Calculated properties

## substitutional Si on the C site near the SiO2/4H-SiC(1-100) interface, 4-fold Si-coordinated site in 4H-SiC, 1.9 Å away from interface 1
TASK results
remark: one site in one model; the same calculation in HSE06 missed its lab check
+1/0 CTL referenced to the 4H-SiC VBM: 0.01 eV

## C dangling bond (backed by three Si) with added SH near the interface of Al2O3 on 4H-SiC(0001), 1.1 Å from the Al2O3/4H-SiC(000-1) C-face interface (interface 2), on the 4H-SiC side
DFT (r2SCAN) results
remark: one site in one model; the glass itself may hold the carrier; a lower structure may be missing; the passivant doesn't stay bonded at the defect; the defect moves or rebonds away from this site; its depth differs with its charge; the same calculation in HSE06 missed its lab check
-1/-2 CTL referenced to the 4H-SiC VBM: 2.52 eV